According to PBEsol, BeZnSe2 [R3m] (+1% biaxial strain in the (0001) plane) has a transverse acoustic velocity v_T in polycrystalline form of 2.750 km s⁻¹ and an elastic-constant Debye temperature T_D of 336.4 K.
According to optB88-vdW, LaSc3As4 [Pm-3m] has a transverse acoustic velocity v_T in polycrystalline form of 3.113 km s⁻¹ and an elastic-constant Debye temperature T_D of 358.9 K.
According to PBEsol, omeiite (OsAs2) [Pnnm] has a transverse acoustic velocity v_T in polycrystalline form of 3.384 km s⁻¹ and an elastic-constant Debye temperature T_D of 434.6 K.
At the PBEsol level, Y3LuNi4Sb4 [P-43m] shows a transverse acoustic velocity v_T in polycrystalline form of 2.829 km s⁻¹ and an elastic-constant Debye temperature T_D of 342.3 K.